Simulation summary

| Formula | System | Functional | Remark | Binding energy offset of the yttrium 3d5/2 photoemission peak from the substrate's own peak [eV] | Initial-state component of the Y 3d5/2 binding energy shift with respect to the substrate line [eV] | Final-state term of ΔEB(Y 3d5/2) relative to the substrate peak [eV] |
|---|---|---|---|---|---|---|
| Y2O3(111) (bixbyite, clean surface) | surface Y atom (bonded to 5 O, and to 2 O of the adsorbate; 1.1 Å below the adsorbate-free surface's top heavy atom) beside reacted acetylacetone (enol) (split into C5H7O2 (on Y) and H (on O)), at a coverage of 0.52/nm² | r²SCAN ΔSCF on r²SCAN+rVV10 geometries | its lab check passed, but had no case like this; other products may be lower; less sure for a transition metal in a compound | 0.35 | 0.26 | 0.09 |